Calculated properties

Substitutional cobalt on the zirconium site (Co_{Zr}) in monoclinic ZrO2 (charge +2, spin 5/2, about C1 symmetry, nucleus: Zr with 7 O at 2.02 to 2.28 Å, 3.93 Å from the atom with the most spin) was studied in HSE (remark: hardly checked against measurements for such a metal; a lower, rearranged state exists; the ground state is unsure; the isotropic part lacks core polarization), where its ⁹¹Zr anisotropic hyperfine coupling constant b (A∥ = a + 2b) equals -0.14 MHz.